First-principles data

| Compound | Space group | Case | experiment | Functional | Remark | Result |
|---|---|---|---|---|---|---|
| CN$_3$Ti$_4$ | Cmmm | +1% equibiaxial strain in (100), other strain components zero | - | TPSS | - | density of states within about 0.2 eV of the Fermi level 0.379 states/eV per atom |
| Bi$_2$GeTe$_4$ | - | two-dimensional structure, +1% in-plane uniaxial strain perpendicular to the shortest lattice vector | - | HSE06@PBE | - | calculated band gap 0.7 eV |
| ordered Ta$_{0.25}$Nb$_{0.75}$P | R-3m | - | - | r²SCAN | - | formation energy -0.7 eV per atom |
| zinc tin trioxide | R32 | - | - | rigid-ion Morse (force field) | - | volume 11 Å³ per atom |
| ordered In$_{0.25}$Ga$_{0.75}$P$_{0.25}$As$_{0.75}$ | Pm | - | - | LDA | doubtful: the gap is so narrow that the bands may be crossed or inverted | calculated band gap 0.1 eV |
| hexagonal Co2Ge | P63/mmc | - | - | PET-MAD-S 1.6 (machine-learned potential) | - | volume 11 Å³ per atom |
| ordered Ta$_{0.5}$Nb$_{0.5}$P | P-6m2 | - | - | RPBE | - | density of states within about 0.2 eV of the Fermi level 0.606 states/eV per atom; mean Fermi velocity 3.469 10⁵ m/s |
| gray selenium (Se) | - | - | band gap = 1.74 eV (hexagonal, 300 K) | HSE06@PBE | - | calculated band gap 1.0 eV |
| MgO$_3$Zn$_2$ | P6$_3$mc | +0.8% [1-100] uniaxial strain | - | rigid-ion Morse (force field) | - | volume 12 Å³ per atom |
| CoNNi$_3$ | R3m | - | - | PBEsol | doubtful: it includes the strain energy of another functional's geometry | formation energy 0.2 eV per atom |
| ordered TlAlS$_{0.5}$Se$_{1.5}$ | P3m1 | -2.4% [1-100] uniaxial strain | - | PBE | - | hole mass (harmonic mean over directions) 0.376 m_e |
| MgHfSi | P63/mmc | - | - | WC | - | volume 18 Å³ per atom |
| CuO$_3$PbSr | Imm2 | at a pressure of 10 GPa | - | PBE+D3 | - | volume 14 Å³ per atom |
| InAl3N4 | Pm | +4.5% biaxial strain in the (001) plane | - | PBE | - | longest distance from Al to its first shell of neighbours 2.032 Å; strain normal to the (001) plane -2.736 % |
| ScAlO3 | R3c | - | ScAlO3 (orthorhombic perovskite, Pnma): bulk modulus = 218 GPa (298 K) | MACE-MPA-0 (machine-learned potential) | - | bulk modulus 180 GPa |
| Nb$_2$Ru$_7$Ta$_5$ | P4/mmm | (001) plane strained biaxially by +3% | - | PBEsol | doubtful | energy relative to the unstrained cell 24.25 meV/atom |
| CaGaGeH | P3m1 | +1% biaxial strain in the (0001) plane | - | LDA | - | lowest optical phonon at the zone centre (negative if imaginary) 150.5 cm⁻¹ |
| AlCoRhTi | Pmmm | - | - | PET-OMat-S (machine-learned potential) | - | shear modulus (Hill average) 65.03 GPa; Young's modulus (Hill average) 173.4 GPa; Poisson's ratio (Hill average) 0.333; longitudinal speed of sound in a polycrystal 5.971 km/s; transverse speed of sound in a polycrystal 2.987 km/s; elastic Debye temperature 419.2 K |
| N$_2$VZr | P-3m1 | - | - | PBEsol | - | bulk modulus 267 GPa |
| magnesium zirconium trioxide | R3c | - | - | PBE | doubtful | mean distance to the nearest neighbour 2.051 Å; lattice constant c 14.37 Å; mean distance from the Zr site to its 6 nearest neighbours 2.129 Å |
| EuGeN2 | Cmce | - | - | PBE+U | - | volume 15 Å³ per atom |
| HfNbSi$_4$Ti$_2$ | Pmmm | (001) plane strained biaxially by -1% | - | PBEsol | - | lattice constant a 3.582 Å; lattice constant b 4.399 Å; lattice constant c 7.645 Å; density 6.610 g/cm³; mean distance to the nearest neighbour 2.591 Å; shortest distance from Si to its first shell of neighbours 2.555 Å |
| Pt$_3$Sc | Pm-3m | using the ScGa$_3$ cell parameters | - | MACE-MPA-0 (machine-learned potential) | - | lowest optical phonon at the zone centre (negative if imaginary) 90.40 cm⁻¹ |
| ordered W$_{0.25}$Mo$_{0.75}$Te$_2$ | Imm2 | (010) plane strained biaxially by +1% | - | rev-vdW-DF2 | doubtful | energy relative to the unstrained cell 2.221 meV/atom |
| AgAl | P-6m2 | (0001) plane strained biaxially by +2% | - | PBEsol | - | density of states within about 0.2 eV of the Fermi level 0.262 states/eV per atom; mean Fermi velocity 9.561 10⁵ m/s; energy relative to the unstrained cell 5.174 meV/atom; mean in-plane stress, positive in tension 2.570 GPa |
| SnTe2 | P63mc | - | - | PBEsol+D3(BJ) | doubtful | density of states within about 0.2 eV of the Fermi level 0.513 states/eV per atom |
| Bi$_2$Sb$_4$Se$_3$Te$_6$ | - | two-dimensional structure, +2% in-plane biaxial strain | - | HSE06 | - | calculated band gap 0.9 eV |
| Ba2HfZrO6 | P4/mmm | at 1.5 GPa | - | HSE06@PBE | - | calculated band gap 5.2 eV |
| Li2AgAs | Cmcm | on the lattice of Li2AgSb | - | PBEsol | - | calculated band gap 0.4 eV |
| H$_4$K$_2$Pt | I4/mmm | - | - | optB88-vdW | - | shear modulus (Hill average) 9.13 GPa; Young's modulus (Hill average) 23.52 GPa; elastic constant C11 28.14 GPa; elastic constant C12 11.87 GPa; elastic constant C13 12.73 GPa |
| SSb$_2$Te$_2$ | R3m | (0001) plane strained biaxially by +1% | - | LDA | without LO-TO splitting | highest zone-center phonon 203 cm⁻¹ |
| h-BN | P63/mmc | -1% biaxial strain in the (0001) plane | - | rev-vdW-DF2 | - | energy relative to the unstrained cell 6.390 meV/atom; mean in-plane stress, positive in tension -11.38 GPa |